[GGA-PBEsol] polar orthorhombic (Pca21) Hf0.5Zr0.5O2 with Y on 6.25% of the cation sites, Ge on 3.12% of the cation sites and compensating vacancies on 1.56% of the O sites, stress-free, one quasi-random Zr15Hf14Y2GeO63 cell, single domain, axis 1 the long one and 3 along the polarization as counted from fluorite (remark: not checked against measurements): elastic constant C11 = 315 GPa, elastic constant C22 = 371 GPa, elastic constant C33 = 366 GPa, elastic constant C23 = 124 GPa, elastic constant C13 = 100 GPa, elastic constant C12 = 131 GPa
[LDA] polar orthorhombic (Pca21) HfO2 with N on 1.56% of the anion sites and F on 1.56% of the anion sites, zero stress, Hf32O62NF supercell, single domain, axis 1 ∥ long axis, axis 3 ∥ P (fluorite reference) (remark: not checked against measurements): elastic constant C11 = 432 GPa, elastic constant C22 = 418 GPa, elastic constant C33 = 409 GPa, elastic constant C23 = 142 GPa, elastic constant C13 = 136 GPa, elastic constant C12 = 172 GPa
[r2SCAN+rVV10] yttrium-doped wurtzite Ga0.75Sc0.25N (12.5% of cation sites), zero pressure, one Ga30Sc12Y6N48 SQS, single-domain state (remark: not checked against measurements): elastic constant C11 = 257 GPa, elastic constant C12 = 143 GPa, elastic constant C13 = 122 GPa, elastic constant C33 = 199 GPa, elastic constant C44 = 76 GPa
[LDA] gadolinium-doped wurtzite AlN (16.7% of cation sites), (0001) monodomain film, in-plane biaxial strain -2%, a single quasi-random Al40Gd8N48 configuration (remark: not checked against measurements): elastic constant C11 = 326 GPa, elastic constant C12 = 160 GPa, elastic constant C13 = 127 GPa, elastic constant C33 = 328 GPa, elastic constant C44 = 77 GPa